Computed values

Formula; Symmetry; System; Functional; Result
trigonal intermetallic Ag5Cu; P-3m1, #164; Mn at the Cu position, substitution level 1/4; rev-vdW-DF2; "DOS within ~0.4 eV of EF 0.337 states/eV per atom; spin polarisation in the vicinity of the Fermi level -23.41 %; M_tot per cell 4.349 μ_B; maximum site-projected spin moment 3.994 μ_B"
Pt6ZnSb; Fm-3m; -; HSE06; DOS within ~0.4 eV of EF 0.431 states/eV per atom
orthorhombic intermetallic Ca5Zn2Al; Fmmm, #69; neutral Al antisite on the Zn site, 32 atoms per supercell; vdW-DF3-opt2; DOS within ~0.4 eV of EF 0.896 states/eV per atom
NiAuIn4; P4/mmm; neutral In vacancy, 24-atom cell; PBEsol; DOS within ~0.4 eV of EF 0.412 states/eV per atom
orthorhombic intermetallic LuPtAl; Pnma, #62; neutral vacant Lu site, 24 atoms per supercell; r2SCAN+SOC; DOS within ~0.4 eV of EF 0.423 states/eV per atom
tetragonal intermetallic Co2Pt3Ni; P4/mmm, #123; Fe at the Co position (site 1 of 3), dopant: Fe, 25%; LDA; "DOS within ~0.4 eV of EF 1.266 states/eV per atom; spin polarisation in the vicinity of the Fermi level -30.55 %; M_tot per cell 11.17 μ_B; maximum site-projected spin moment 2.779 μ_B"
cubic intermetallic ScFeZn4; F-43m, #216; neutral Zn antisite on the Fe site, 24 atoms per supercell; HSE06; "DOS within ~0.4 eV of EF 0.351 states/eV per atom; spin polarisation in the vicinity of the Fermi level 4.00 %; M_tot per cell 4.16 μ_B; maximum site-projected spin moment 2.845 μ_B"
orthorhombic TiMo3S6Se2; Pmm2, #25; neutral vacant Se site, 48 atoms per supercell; rev-vdW-DF2; DOS within ~0.4 eV of EF 0.395 states/eV per atom
tetragonal intermetallic TaMo2; I4/mmm, #139; Mn at the Mo position, substitution level 1/18; HSE06; DOS within ~0.4 eV of EF 0.347 states/eV per atom
orthorhombic hafnium titanium silicide HfTi3Si4; Pmc21, #26; -; PBEsol; DOS within ~0.4 eV of EF 0.380 states/eV per atom
cubic hafnium ruthenium carbide Hf2Ru6C; Fm-3m, #225; neutral Ru antisite on the Hf site, 36 atoms per supercell; PBEsol; DOS within ~0.4 eV of EF 0.878 states/eV per atom
PdCuO2; R-3m; -; r2SCAN; DOS within ~0.4 eV of EF 0.752 states/eV per atom